Simulation summary

C10H9N3 (P-1, no. 2); r2SCAN+rVV10; m_h* at 4° from [1−1−1]: 4.9 m_e; m_h* at 10° from [01−1]: 16 m_e; hole mass 10° off the a-axis: 24 m_e